DFT results

Calculations on Pd2TaTe3 in P2_1/m with r2SCAN+rVV10 yield a n(Pd 4d) per atom summed over filled states of 9.3, a palladium 4d band centre (filled states only, Fermi level at zero) of -3.26 eV, a n(Ta 5d) per atom summed over filled states of 4.0, a tantalum 5d band centre (filled states only, Fermi level at zero) of -2.74 eV, a n(Te 5s) per atom summed over filled states of 1.8 and a tellurium 5s band centre (filled states only, Fermi level at zero) of -11.45 eV. Calculations on Eu2SiO3Cl2 in I4/m with r²SCAN yield a n(Eu 5d) per atom summed over filled states of 0.8, an occupied Eu 5d band center relative to the valence band maximum of -6.28 eV, a n(Eu 4f) per atom summed over filled states of 7.0, an occupied Eu 4f band center relative to the valence band maximum of -0.15 eV, a n(Si 3p) per atom summed over filled states of 0.8 and an occupied Si 3p band center relative to the valence band maximum of -8.20 eV. With r2SCAN+rVV10, we obtain for (NH4)4(H6TeO6)2(P4O12)·2H2O in P-1 a n(Te 5s) per atom summed over filled states of 0.7, an occupied Te 5s band center relative to the valence band maximum of -9.86 eV, a n(Te 5p) per atom summed over filled states of 1.4, an occupied Te 5p band center relative to the valence band maximum of -5.48 eV, a n(O 2p) per atom summed over filled states of 5.0 and an occupied O 2p band center relative to the valence band maximum of -2.40 eV. With r²SCAN, we obtain for SrInTaO5 in C2/c a n(O 2p) per atom summed over filled states of 5.0 and an occupied O 2p band center relative to the valence band maximum of -2.01 eV. Calculations on La2Sr2O5 in Cmce with r²SCAN yield a n(La 5d) per atom summed over filled states of 1.2, an occupied La 5d band center relative to the valence band maximum of -1.83 eV, a n(La 4f) per atom summed over filled states of 0.2, an occupied La 4f band center relative to the valence band maximum of -1.03 eV, a n(O 2p) per atom summed over filled states of 5.0 and an occupied O 2p band center relative to the valence band maximum of -1.23 eV. Calculations on In6Pd3Ca in P2_1/m with r²SCAN yield a n(Pd 4d) per atom summed over filled states of 9.4, a palladium 4d band centre (filled states only, Fermi level at zero) of -3.35 eV, a n(In 5s) per atom summed over filled states of 1.2, an indium 5s band centre (filled states only, Fermi level at zero) of -5.63 eV, a n(In 5p) per atom summed over filled states of 2.0 and an indium 5p band centre (filled states only, Fermi level at zero) of -3.15 eV. With r2SCAN+rVV10, we obtain for C12H16Cl2N4O5 in P-1 a n(C 2p) per atom summed over filled states of 2.5, an occupied C 2p band center relative to the valence band maximum of -5.39 eV, a n(H 1s) per atom summed over filled states of 0.5, an occupied H 1s band center relative to the valence band maximum of -6.81 eV, a n(O 2p) per atom summed over filled states of 4.7 and an occupied O 2p band center relative to the valence band maximum of -4.04 eV. Calculations on BiGdO4 in P2_1/c with r²SCAN yield a n(Gd 5d) per atom summed over filled states of 1.1, an occupied Gd 5d band center relative to the valence band maximum of -2.15 eV, a n(Gd 4f) per atom summed over filled states of 7.1, an occupied Gd 4f band center relative to the valence band maximum of -1.91 eV, a n(Bi 6s) per atom summed over filled states of 1.0 and an occupied Bi 6s band center relative to the valence band maximum of -8.56 eV. Calculations on TlAgLaCl5 in C2/c with r2SCAN+rVV10 yield a n(La 4f) per atom summed over filled states of 0.2, an occupied La 4f band center relative to the valence band maximum of -1.72 eV, a n(Cl 3p) per atom summed over filled states of 5.5 and an occupied Cl 3p band center relative to the valence band maximum of -2.18 eV. With r²SCAN, we obtain for YbK2P4O12 in I-4 a n(K 3p) per atom summed over filled states of 5.7, an occupied K 3p band center relative to the valence band maximum of -16.76 eV, a n(Yb 5d) per atom summed over filled states of 0.8, an occupied Yb 5d band center relative to the valence band maximum of -9.00 eV, a n(Yb 4f) per atom summed over filled states of 13.9 and an occupied Yb 4f band center relative to the valence band maximum of -0.03 eV. Calculations on PbPa2Se6 in P-31m with r2SCAN+rVV10 yield a n(Pb 6s) per atom summed over filled states of 1.9, an occupied Pb 6s band center relative to the valence band maximum of -7.62 eV, a n(Pb 6p) per atom summed over filled states of 1.5, a n(Pa 6d) per atom summed over filled states of 2.7, a n(Pa 5f) per atom summed over filled states of 1.6 and an occupied Pa 5f band center relative to the valence band maximum of -1.60 eV. With r2SCAN+U, we obtain for monoclinic NiLuO3 a n(O 2p) per atom summed over filled states of 5.0 and an occupied O 2p band center relative to the valence band maximum of -3.05 eV. Calculations on Al4Au3PdLa2 in P-4m2 with r²SCAN yield a n(La 5d) per atom summed over filled states of 2.2, a lanthanum 5d band centre (filled states only, Fermi level at zero) of -2.32 eV, a n(La 4f) per atom summed over filled states of 0.1, a lanthanum 4f band centre (filled states only, Fermi level at zero) of -1.96 eV, a n(Pd 4d) per atom summed over filled states of 9.3 and a palladium 4d band centre (filled states only, Fermi level at zero) of -3.37 eV. With r²SCAN, we obtain for CaScAu2 in P4/mmm a n(Sc 3d) per atom summed over filled states of 1.9, a scandium 3d band centre (filled states only, Fermi level at zero) of -1.98 eV, a n(Au 5d) per atom summed over filled states of 9.7 and a gold 5d band centre (filled states only, Fermi level at zero) of -4.89 eV. Calculations on PdNiLa4 in P4/mcc with r²SCAN yield a n(La 5d) per atom summed over filled states of 2.3, a lanthanum 5d band centre (filled states only, Fermi level at zero) of -1.39 eV, a n(La 4f) per atom summed over filled states of 0.1, a lanthanum 4f band centre (filled states only, Fermi level at zero) of -1.36 eV, a n(Ni 3d) per atom summed over filled states of 8.8 and a nickel 3d band centre (filled states only, Fermi level at zero) of -1.90 eV. With r²SCAN, we obtain for CaPd2GaGe in P4/nmm a n(Ge 4s) per atom summed over filled states of 1.5, a germanium 4s band centre (filled states only, Fermi level at zero) of -8.99 eV, a n(Ge 4p) per atom summed over filled states of 3.1 and a germanium 4p band centre (filled states only, Fermi level at zero) of -3.25 eV.